formula & symmetry & functional & remark & ΔE_mix vs. Imm2 InGa2N2As and Imm2 InGa2N2Sb [meV/atom] \\
\hline
AsGa4In2N4Sb & #5 & LDA & doubtful: it includes the strain energy of another functional's geometry & 41.61 \\